1. Tl2ErBr5 (C2/c): HSE06 (remark: 4f levels left out) calculated E_g^dir 4.13 eV, calculated band gap with SOC 3.89 eV, calculated direct gap E_g,dir with spin-orbit coupling included 3.92 eV
2. C (Fd-3m): r2SCAN calculated E_g^dir 5.90 eV; vs measured: smallest direct gap 7.3 eV (diamond, Γ25'v to Γ15c)
3. Mg4ZnO5 (C2/m): GW (G₀W₀@r²SCAN) calculated E_g^dir 7.01 eV, QP weight at the VBM 0.80, Z(CBM) 0.85, calculated band gap with SOC 6.48 eV, calculated direct gap E_g,dir with spin-orbit coupling included 7.01 eV
4. Fr2NaCrCl6 (Fm-3m): HSE06 calculated E_g^dir 3.85 eV, calculated band gap with SOC 3.79 eV
5. Ca2HfTiN4 (P2/m): HSE06 calculated E_g^dir 1.07 eV, calculated band gap with SOC 1.04 eV, calculated direct gap E_g,dir with spin-orbit coupling included 1.04 eV
6. La4RhO7 (C2/m): HSE06 calculated E_g^dir 1.41 eV
7. C12H8N2O7S (Cc): HSE06 calculated E_g^dir 3.84 eV, calculated band gap with SOC 3.75 eV
8. AgPF6 (R-3m): HSE06 calculated E_g^dir 5.84 eV, calculated band gap with SOC 5.62 eV, calculated direct gap E_g,dir with spin-orbit coupling included 5.64 eV